## HfNb<sub>4</sub>C<sub>5</sub> (I4/m)
r2SCAN results
computed band gap: 0.00 eV

## Sc<sub>2</sub>Be<sub>3</sub>SiC<sub>4</sub> (P-3m1)
r2SCAN results
computed band gap: 0.00 eV